DFT results

Within r²SCAN+rVV10, tetragonal La4Al2O in I4/mmm is found to have a bulk modulus of 55 GPa.

triclinic AuSb15Si16Te48 in P1 was studied in r²SCAN+rVV10, where its bulk modulus equals 23 GPa.

monoclinic UHfNb2C4 in P2/m was studied in DFT (r2SCAN), where its bulk modulus equals 268 GPa.

Within r²SCAN+U, monoclinic Ni15InSi8O32 in Cm is found to have a bulk modulus of 218 GPa.

monoclinic Na3CrF6 (sodium hexafluorochromate(III)) in P21/c was studied in r²SCAN+U, where its bulk modulus equals 54 GPa.

Within DFT (r2SCAN), Cd2V2O7 in C2/m is found to have a bulk modulus of 95 GPa.

Within DFT (r2SCAN), tetragonal TbPd5Ga2 in I4/mmm is found to have a bulk modulus of 148 GPa.

Within r²SCAN+rVV10, monoclinic BaPbSi2O6 in P21 is found to have a bulk modulus of 43 GPa.

Within DFT (r2SCAN), Mn2As in P4/nmm is found to have a bulk modulus of 75 GPa.

orthorhombic CaGa in Cmcm was studied in DFT (r2SCAN), where its bulk modulus equals 39 GPa.

Within DFT (r2SCAN), orthorhombic Sr2Au3Bi in Imm2 is found to have a bulk modulus of 52 GPa.

Ag2CuTaTe4 in P-42m was studied in DFT (r2SCAN), where its bulk modulus equals 24 GPa.

Within DFT (r2SCAN), trigonal TiNiAs2 in P-3m1 is found to have a bulk modulus of 137 GPa.

Within DFT (r2SCAN), rhombohedral Li2Cu3Si in R-3m is found to have a bulk modulus of 91 GPa.

Within r²SCAN+rVV10, orthorhombic Ba3Cu11 in Immm is found to have a bulk modulus of 62 GPa.

wolframite-type manganese molybdate in P2/c was studied in r²SCAN+U, where its bulk modulus equals 129 GPa.

Within DFT (r2SCAN), Ga8GeSi7O28 in P1 is found to have a bulk modulus of 128 GPa.

hexagonal BaGa(BO3)F2 in P63/m was studied in r²SCAN+rVV10, where its bulk modulus equals 84 GPa.

Within DFT (r2SCAN), LaAuIn in P-62m is found to have a bulk modulus of 78 GPa.

FeCo2 in I4/mmm was studied in DFT (r2SCAN), where its bulk modulus equals 200 GPa.

Within r²SCAN+rVV10, beta-LaYbS3 is found to have a bulk modulus of 76 GPa.

Within r²SCAN+U, TlMnZrF7 in Cmcm is found to have a bulk modulus of 70 GPa.

Within DFT (r2SCAN), PrRh2Ge2 in I4/mmm is found to have a bulk modulus of 131 GPa.

BaSnP in P4/nmm was studied in r²SCAN+rVV10, where its bulk modulus equals 40 GPa.